First-principles data

Crystal	Space group	Method	Result	experimental value
O7Si2Ti2	C2/m	r2SCAN, with HSE06's ε∞	static dielectric constant ε0 9	-
zinc-blende beryllium polonide	F-43m	HSE06 hybrid DFT	calculated lowest direct bandgap 2.53 eV; mass per unit volume 7.25 g/cm³; energy above the convex hull of competing phases -152 meV/atom	density = 7.3 g/cm³ (sphalerite)
NY2	R-3m	r2SCAN, with independent particles	k (film, λ = 365 nm) 1.13; 365 nm refractive index (RI) of the film 1.98	-
Mg2Hg2OF6	Fd-3m	r2SCAN meta-GGA	average volume per atom 12 Å^3/atom	-